Calculated properties

HfZrCr4 (F-43m)
functional: DFT (r2SCAN)
cell volume per atom: 14.8 Å³/atom

Si9C (R3m)
functional: vdW-DF3-opt1
cell volume per atom: 18.3 Å³/atom

Ag2Al2SSe3 (C2)
functional: PET-OMAD-S (machine-learned potential)
cell volume per atom: 23.1 Å³/atom

SrZnOTe (P63mc)
functional: r2SCAN+D3(BJ)-ATM
cell volume per atom: 23.1 Å³/atom